Computed values

SiH3N(CH3)2(ads) → SiH2N(CH3)2(ads) + H(ads) on Si-terminated tetragonal WSi2(112), CH3-precovered at 4.8 nm⁻², cell cross-section 1.24 nm^2 by optB88-vdW//rev-vdW-DF2 (remark: the same calculation in rev-vdW-DF2 missed its lab check on clean surfaces' barriers; the surface itself rearranges; it binds differently on the clean surface) -> change in apparent activation energy relative to the clean surface, both measured from the gas phase 1.96 eV
adsorbate-free Rh(111), surface Rh atom (bonded to 9 Rh, and to Cl and Mo of the adsorbate; 0.1 Å above the adsorbate-free surface's top heavy atom) beside reacted MoOCl4 (split into Cl2MoO (on Rh) and 2 × Cl (on Rh)), at a coverage of 1.01/nm² by r2SCAN on r2SCAN+rVV10 geometries (remark: other products may be lower) -> Bader atomic charge q(Rh) in the electronic ground state -0.03 e, Q_Bader of Rh (final state, incl. core-hole charge) -0.13 e
clean 4H-SiC (11-20), B atom (in BCl2; bonded to 2 Cl, and to C of the surface) of reacted BCl3 (split into BCl2 (on C and Si) and Cl (on Si)), at a coverage of 0.93/nm² by PBEsol ΔSCF on r2SCAN+rVV10 geometries (remark: not checked against measurements; other products may be lower; less sure, as electrons probably drifted into a level that the hole pulls down) -> ΔEB(B 1s) relative to B bound to 3 Cl in BCl3(g) -3.02 eV
one C atom on free-standing monolayer h-BN with a four-atom hole (one B and its three neighbours), where it lands by r2SCAN+rVV10 (remark: bonds of the sheet break open) -> calculated Γ–Γ electronic gap with 68 membrane atoms per supercell 1.97 eV
(101) face of α-cristobalite (SiO2) bearing 4.9 single silanols (≡Si–OH) per square nanometre, reaction Mg-O-H* + Ti(OMe)4 → Mg-O-Ti(OMe)3* + MeOH (next cycle's ligand exchange; following O-H* + MgCp2 → O-Mg(C5H5)* + CpH and then O-Mg(C5H5)* + H2O → O-Mg(OH)* + CpH; the grafted Mg is bonded to two O and one OH of the surface), slab area 1.63 nm² per cell by RPBE//r2SCAN+rVV10 (remark: not checked against measurements; the starting surface has a lower form) -> adsorption energy prior to reaction (negative values indicate binding) -0.79 eV, reaction energy after byproduct desorption, relative to the separated reactants -0.43 eV, energy of reaction with all products still adsorbed, relative to the isolated reactants -0.48 eV, energy change on desorption of the product molecule (adsorbed → gas) 0.05 eV
missing O atom near the interface of amorphous HfO2 with amorphous SiO2, 0.8 angstroms inside the SiO2 (amorphous) from interface 1 by TASK (remark: one site in one model; a nearby site is lower; a lower state of another sort isn't counted; includes a wider rearrangement of the stack; an unsure charge correction; the same calculation in HSE06 missed its lab check) -> 0/-2 trap level above the valence band edge of amorphous HfO2 4.97 eV
bixbyite In2O3 (space group No. 206), point defect As_O, charge +2, spin 1/2, about C1 symmetry, nucleus: O with 1 As at 1.79 Å and 2 In at 2.23 to 2.24 Å, 1.79 Å from the atom with the most spin by r2SCAN on HSE06 geometries (remark: this charge is never the stable one) -> e²qQ/h for ¹⁷O -6.97 MHz, atomic spin population (Voronoi partitioning) 0.085 electrons
h-BN, C_B-Mg_B pair, at the measured lattice, charge -1, spin 1/2, about C1 symmetry, nucleus: C with 3 N at 1.33 to 1.43 Å, part of the defect and with the most spin by r2SCAN on HSE06 geometries (remark: this charge is never the stable one; in a test radical the isotropic part was over 25% off the all-electron value) -> ¹³C Fermi contact term a 124 MHz, b(¹³C) (where A∥ = a + 2b) 58.2 MHz
ordered Hf0.5Zr0.5O2 (space group No. 7), point defect Ag_Hf, polar orthorhombic phase, Hf and Zr in alternate (001) planes, charge 0, spin 1/2, about C1 symmetry, nucleus: Zr with 7 O at 2.02 to 2.27 Å, 2.1 Å from the atom with the most spin by PBEsol on HSE06 geometries -> atomic spin population (Voronoi partitioning) -0.011 electrons
polar orthorhombic (Pca21) Hf0.5Zr0.5O2 with Ti on 12.5% of the cation sites, (001) film at -2% biaxial strain, one quasi-random Hf14Zr14Ti4O64 cell by r²SCAN (remark: not checked against measurements) -> lattice constant a 5.161 Å, b-axis lattice parameter 4.909 Å, unit-cell edge c 5.106 Å
Rh(CH2CHCH2)(CO)2* → Rh(CH2CCH2)(CO)2* + H* elementary reaction on Si-terminated MnP-type RhSi ((011) facet, axes b < a < c) with an I precoverage of 7.6 per nm², cell cross-section 1.58 nm^2 by harmonic transition-state theory on rev-vdW-DF2 (remark: this method missed its lab check on clean surfaces' barriers; an adsorbed state may be short-lived; may be too fast, as any rise to the separated fragments isn't counted) -> log10 kf(200 °C) in s⁻¹ -17.0, log10 kf(300 °C) in s⁻¹ -11.7, log10 kf(400 °C) in s⁻¹ -8.1
gaseous InMe(NEtMe), name: (ethylmethylamido)(methyl)indium by G0W0@ωB97X-D3(BJ)//ωB97X-D3(BJ) (remark: not checked against measurements) -> vertical ionization energy from occupied level 1 (counted from the HOMO, degenerate levels as one) 7.3 eV, vertical ionization energy from occupied level 2 (counted from the HOMO, degenerate levels as one) 7.8 eV, vertical ionization energy from occupied level 3 (counted from the HOMO, degenerate levels as one) 9.6 eV, vertical ionization energy from occupied level 4 (counted from the HOMO, degenerate levels as one) 10.2 eV, vertical ionization energy from occupied level 5 (counted from the HOMO, degenerate levels as one) 12.1 eV, vertical ionization energy from occupied level 6 (counted from the HOMO, degenerate levels as one) 12.3 eV